r2SCAN meta-GGA predicts that Zr2V2MoIr intermetallic (Cmcm, No. 63) has a mean separation ⟨d⟩ between molybdenum and its 6 closest neighbors of 2.620 angstrom.